{"compound": "hexagonal Mn5FeGe3", "space_group": "P6_3/mcm", "method": "r2SCAN", "V/N [Å³ per atom]": 14}
{"compound": "orthorhombic Ba2LuO3(O2)", "space_group": "Pmmn", "method": "r2SCAN", "calculated band gap [eV]": 0.0}
{"compound": "tetragonal Ti3Fe4Ge", "space_group": "P4/mmm", "method": "r2SCAN", "V/N [Å³ per atom]": 12}
{"compound": "(10-14) rhombohedral CuCr2S3Br surface", "space_group": "R-3m", "method": "r2SCAN+rVV10", "surface energy σ [J/m²]": 1.1}
{"compound": "rhombohedral SrZn2O(TeO3)2", "space_group": "R32", "method": "r2SCAN", "V/N [Å³ per atom]": 18}
{"compound": "triclinic NiTeSe5", "space_group": "P1", "method": "r2SCAN+rVV10", "crystallographic density Dx [g/cc]": 5.51, "energy relative to the most stable decomposition products [meV atom⁻¹]": 55, "cohesive energy (E_coh) [eV per atom]": 3.09, "density of states at the Fermi energy [per eV per atom]": 0.16}
{"compound": "tetragonal Mg2MoO5", "space_group": "I4/mmm", "method": "r2SCAN", "crystallographic density Dx [g/cc]": 3.20, "energy relative to the most stable decomposition products [meV atom⁻¹]": 210, "cohesive energy (E_coh) [eV per atom]": 5.31}
{"compound": "hexagonal Ca2YFeO5", "space_group": "P6_3/mmc", "method": "r2SCAN", "calculated band gap [eV]": 1.3}
{"compound": "orthorhombic AlTiReO6", "space_group": "Cmmm", "method": "r2SCAN+U", "V/N [Å³ per atom]": 10}
{"compound": "SnCF8", "space_group": "P-421m", "method": "r2SCAN+rVV10", "crystallographic density Dx [g/cc]": 3.71, "energy relative to the most stable decomposition products [meV atom⁻¹]": 7, "cohesive energy (E_coh) [eV per atom]": 4.17}
{"compound": "trigonal Fe6InRh5O18", "space_group": "P-31m", "method": "r2SCAN+U", "B0 [GPa]": 209}
{"compound": "monoclinic SrBi2SiO6", "space_group": "P2_1/c", "method": "r2SCAN", "net magnetic moment μ [μB per atom]": 0.0}
{"compound": "SrO2", "space_group": "P1", "method": "DD-RSH-CAM with spin-orbit coupling", "calculated band gap [eV]": 7.0}
{"compound": "Mn3Si", "space_group": "P63/mmc", "system": "(11-20) surface", "method": "r2SCAN", "surface energy σ [J/m²]": 1.9}
{"compound": "ThFe2Ge2", "space_group": "I4/mmm", "system": "(001) surface", "method": "r2SCAN", "workfunction [eV]": 2.8}
{"compound": "monoclinic K4Fe3GaO8", "space_group": "Cc", "method": "PBE0", "largest site-resolved magnetic moment [Bohr magnetons]": 3.75, "μ0M [T]": 0.00, "lowest energy among non-FM spin configurations, referenced to FM [meV per magnetic atom]": -147}